First-principles data

| Crystal | Space group | Case | Method | Result |
|---|---|---|---|---|
| PtMo | P$\bar{6}$m2 | - | DFT (PBE) | average DOS within approximately ±0.2 eV of the Fermi level 0.784 states/eV per atom; Fermi velocity averaged over the Fermi surface 5.491 10⁵ m/s |
| GaTlSSe | P$\bar{6}$m2 | +2% uniaxial strain along [1-100], other dimensions held | PBE+D3(BJ) | average nearest-neighbour interatomic distance 2.542 Å; min. Se–1NN distance 2.517 Å; largest Se–ligand distance in the first coordination shell 2.532 Å |
| MnCrP$_2$ | P$\bar{3}$m1 | - | PET-OMat-S (machine-learned potential) | compression modulus 153 GPa |
| WTaSe$_4$ | P$\bar{6}$m2 | on the lattice of TaWS4 | rVV10 | min. optical phonon freq. at Γ (imag. as negative) 33.65 cm⁻¹ |